With MACE-MPA-0 (machine-learned potential), we obtain for the orthorhombic ordered Zr0.5Ti0.5Si (100) surface in Pmn21, No. 31 (5.6 Å thick) a surface energy of 1.88 J/m2.
With GGA-PBEsol, we obtain for the trigonal Be2 Mg1 P2 (11-20) surface in P-3m1, No. 164 (5.4 Å thick) a surface energy of 1.09 J/m2.
Calculations on Pt_Pd (next to 10 Pd and 2 Te) in cubic Pd7 Te1 in Fm-3m, No. 225 (14.3% Pt-doped) with MS2 yield a density of states within about 0.4 eV of the Fermi level of 1.090 states/eV per atom.
Calculations on the monoclinic As5 B1 Ga2 In2 (010) surface in Cm, No. 8 (7.9 Å thick) with MACE-MPA-0 (machine-learned potential) yield a surface energy of 0.35 J/m2.
Calculations on Nb_Fe^{×} in tetragonal Fe1 Nb2 Pt1 Sn2 in I-42d, No. 122 (relative to the pure elements, supercell of 24 atoms) with PET-OMat-S (machine-learned potential) yield a formation energy of 3.23 eV.
Calculations on the tetragonal Al4 Ni3 Ru1 (110) surface in P4/mmm, No. 123 (8.3 Å thick) with r²SCAN yield a mean distance to the nearest neighbour of 2.444 Å, a distance between the film's outermost nuclei of 6.364 Å and a shortest distance between two atoms of 2.363 Å.
Calculations on rhombohedral Ag1 Cl6 Li1 Mn1 Pb1 in R3, No. 146 with r²SCAN yield a hole mass (harmonic mean over directions) of 1.039 m_e, a shear modulus (Hill average) of 10.53 GPa, a Young's modulus (Hill average) of 28.15 GPa, a largest spin moment on one atom of 4.566 μB, an energy of mixing from Ag2PbMnCl6 and Li2PbMnCl6 in the R-3 structure of 2.571 meV/atom and a Poisson's ratio (Hill average) of 0.337.
Calculations on orthorhombic Sb1 Sn1 Ti1 in Fddd, No. 70 with r²SCAN yield a density of states within about 0.4 eV of the Fermi level of 0.582 states/eV per atom.